Computed values

A surface Cu atom (bonded to 9 Cu, and to C and Co of the adsorbate; 0.1 Å above the adsorbate-free surface's top heavy atom; one of 2 alike) beside the adsorbed product of the step CCTBA → CO* + C11H10Co2O5* (CCTBA dissociates at its Co-C bond) on bare Cu(111) slab (coverage 1.14 per nm²) was studied in r2SCAN+rVV10 (remark: the product may have lower forms), where its length of the shortest copper–copper bond equals 2.50 Å, its maximum Cu–Cu bond length equals 2.59 Å, its substrate–adsorbate bond distance d(Cu–C) equals 2.19 Å and its substrate–adsorbate bond distance d(Cu–Co) equals 2.53 Å.